monoclinic HfO2, Nb–N defect pair (Nb_Hf–N_i), charge -1, spin 1/2, about C1 symmetry, nucleus: Hf with 7 O at 2.03 to 2.27 Å, 3.95 Å from the atom with the most spin | HSE06 (remark: hardly checked against measurements for such a metal; this charge is never the stable one; the isotropic part lacks core polarization) | isotropic component of the ¹⁷⁷Hf hyperfine tensor 5.71 MHz | axial part (A∥ − A_iso)/2 of the ¹⁷⁷Hf hyperfine tensor 0.24 MHz